Calculated properties

Compound; Symmetry; Theory; Result
Ba2CoTiO6; C2/m; r²SCAN+U; "Ba-projected mean phonon frequency 101 1/cm; Co-projected mean phonon frequency 273 1/cm; Ti-projected mean phonon frequency 317 1/cm; O-projected mean phonon frequency 385 1/cm"
Sr₄PtTi₃O₁₂; P4/m, tetragonal; r2SCAN meta-GGA; "Sr-projected mean phonon frequency 129 1/cm; Pt-projected mean phonon frequency 206 1/cm; Ti-projected mean phonon frequency 304 1/cm; O-projected mean phonon frequency 405 1/cm"
Gd₃Sc₅O₁₂; Ia-3d, cubic; r2SCAN meta-GGA; "Gd-projected mean phonon frequency 120 1/cm; Sc-projected mean phonon frequency 309 1/cm; O-projected mean phonon frequency 401 1/cm"
Er₃Cu₃Sb₄; I-43d, cubic; r2SCAN meta-GGA; "Er-projected mean phonon frequency 89 1/cm; Cu-projected mean phonon frequency 159 1/cm; Sb-projected mean phonon frequency 127 1/cm"
GeS; P2₁/m, monoclinic; r²SCAN+rVV10; "Ge-projected mean phonon frequency 139 1/cm; S-projected mean phonon frequency 227 1/cm"
RbC₃O₃; C2/m, monoclinic; r2SCAN meta-GGA; "Rb-projected mean phonon frequency 74 1/cm; C-projected mean phonon frequency 903 1/cm; O-projected mean phonon frequency 470 1/cm"
Y3IrO6; R-3; r2SCAN meta-GGA; "Y-projected mean phonon frequency 193 1/cm; Ir-projected mean phonon frequency 174 1/cm; O-projected mean phonon frequency 425 1/cm"
elpasolite Cs₂NaInF₆; -; r2SCAN meta-GGA; "Cs-projected mean phonon frequency 73 1/cm; Na-projected mean phonon frequency 180 1/cm; In-projected mean phonon frequency 181 1/cm; F-projected mean phonon frequency 242 1/cm"
In₇S₁₀; R32, rhombohedral; r²SCAN+rVV10; "In-projected mean phonon frequency 122 1/cm; S-projected mean phonon frequency 240 1/cm"
CsGdZnSe3; Cmcm; r²SCAN+rVV10; "Cs-projected mean phonon frequency 57 1/cm; Gd-projected mean phonon frequency 104 1/cm; Zn-projected mean phonon frequency 140 1/cm; Se-projected mean phonon frequency 137 1/cm"
Na₂PbI₄; Cmmm, orthorhombic; r²SCAN+rVV10; "Na-projected mean phonon frequency 128 1/cm; Pb-projected mean phonon frequency 61 1/cm; I-projected mean phonon frequency 65 1/cm"
Cs₂KRh(CN)₆; P2₁/c, monoclinic; r2SCAN meta-GGA; "Cs-projected mean phonon frequency 46 1/cm; K-projected mean phonon frequency 124 1/cm; Rh-projected mean phonon frequency 228 1/cm; C-projected mean phonon frequency 720 1/cm; N-projected mean phonon frequency 496 1/cm"
Ho₂Zn(SO₄)₂(TeO₃)₂; P-1, triclinic; r2SCAN meta-GGA; "Ho-projected mean phonon frequency 130 1/cm; Zn-projected mean phonon frequency 178 1/cm; Te-projected mean phonon frequency 189 1/cm; S-projected mean phonon frequency 688 1/cm; O-projected mean phonon frequency 479 1/cm"
Ga5As3S3; Pmm2; r2SCAN meta-GGA; "Ga-projected mean phonon frequency 178 1/cm; As-projected mean phonon frequency 193 1/cm; S-projected mean phonon frequency 244 1/cm"
CaTi4O8; P-1; r²SCAN+U; "Ca-projected mean phonon frequency 199 1/cm; Ti-projected mean phonon frequency 297 1/cm; O-projected mean phonon frequency 439 1/cm"
LiMgAlH6; P321; r2SCAN meta-GGA; "Li-projected mean phonon frequency 321 1/cm; Mg-projected mean phonon frequency 232 1/cm; Al-projected mean phonon frequency 302 1/cm; H-projected mean phonon frequency 1083 1/cm"